Simulation summary

PBEsol on rescaled r2SCAN geometries run on tantalum disilicide (P6_222), freestanding nanowire (growth direction [2-1-10], diameter 0.83 nm), 18 atoms per unit cell, composition Ta6Si12, T = 300 K, transport along the wire axis (remark: not checked against measurements; partly reconstructed from the ideal cut) finished: ballistic conductance = 3.23 G₀, ballistic conductance per cross-sectional area = 0.463 ×10¹⁵ S/m², ratio to the bulk's ballistic conductance per area = 1.24, ratio to the bulk's conductivity (at the same constant relaxation time) = 1.33
RPBE on rescaled r2SCAN geometries run on Al3Ru2 (I4/mmm), freestanding nanowire (growth direction [100], diameter 0.75 nm), 10 atoms per unit cell, composition Al6Ru4, T = 300 K, transport along the wire axis (remark: not checked against measurements; functionals differ widely on its moments) finished: ballistic conductance = 5.09 G₀, ballistic conductance per cross-sectional area = 0.875 ×10¹⁵ S/m², ratio to the bulk's ballistic conductance per area = 1.83, ratio to the bulk's conductivity (at the same constant relaxation time) = 1.09, share of the ballistic conductance in the majority spin channel = 49 %
RPBE on rescaled r2SCAN geometries run on Al3Pt2 (P-3m1), freestanding nanowire (growth direction [10-10], diameter 0.44 nm), 7 atoms per unit cell, composition Al4Pt3, T = 300 K, transport along the wire axis (remark: not checked against measurements; partly reconstructed from the ideal cut; gapped, so only thermal carriers conduct and the value is very unsure) finished: ballistic conductance = 0.0440 G₀, ballistic conductance per cross-sectional area = 0.0217 ×10¹⁵ S/m², ratio to the bulk's ballistic conductance per area = 0.0456, ratio to the bulk's conductivity (at the same constant relaxation time) = 0.0200
PBEsol on rescaled r2SCAN geometries run on AuAl2 (Fm-3m), free-standing 0.57 nm diameter [110] nanowire, 6 atoms per repeat, as Al4Au2, 300 K, current along the wire (remark: not checked against measurements; partly reconstructed from the ideal cut; very sensitive to the Fermi level; run without spin, though it may be magnetic) finished: ballistic conductance = 1.22 G₀, ballistic conductance per cross-sectional area = 0.370 ×10¹⁵ S/m², ratio to the bulk's ballistic conductance per area = 0.516, ratio to the bulk's conductivity (at the same constant relaxation time) = 0.223